Computed values

[DFT-r2SCAN] W3MoSi8 [Cmmm], +1% biaxial strain in the (100) plane: strain energy per atom = 4.772 meV per atom, half-trace of the in-plane stress tensor (compression negative) = 5.663 GPa
[DFT-PBEsol] SnSiO₄ [C2, monoclinic], -0.8% [010] uniaxial strain: strain energy per atom = 0.178 meV per atom, applied uniaxial stress (σ > 0 for tension) = -0.253 GPa